DFT results

With RPBE, we obtain for an O vacancy near the interface of SiO2 on the polar faces of GaN (1.1 Å into the amorphous SiO2 from interface 2, the N face, (000-1), of GaN against SiO2, total charge 0, reaction: Si-Si + H2O → Si-OH + H-Si) (remark: one path at one site in one model; an end point may not be fully relaxed; the path dips below its end; not checked against measurements) an energy of the final state relative to the neutral site alone and H2O in the gas of 0.99 eV.